| compound | symmetry | system | method | remark | surface energy per unit area [J m-2] |
|---|---|---|---|---|---|
| Au3Sb(NO2)4(NO3)16 | P-1 | (11-1) surface | r²SCAN+rVV10 | - | 0.24 |
| tetragonal NaBa7W8O32 | I-4, #82 | (112) facet | r²SCAN | - | 0.52 |
| orthorhombic La2Pd5Cu5 | Cmmm, #65 | (100) facet | r²SCAN | - | 1.45 |
| Ca4Al6O13 | I-43m | (211) surface | r²SCAN | may be polar | 1.79 |
| Heusler MgNi2In | - | (110) facet, no spin | r²SCAN | - | 1.25 |
| tetragonal Ba2HfTiO6 | P4mm, #99 | (110) facet | r²SCAN | - | 1.18 |
| tetragonal ErZn12 | I4/mmm, #139 | (001) facet | r²SCAN | - | 1.21 |
| hexagonal Sc2BiSe | P63/mmc, #194 | (20-21) facet | r²SCAN+rVV10 | - | 1.01 |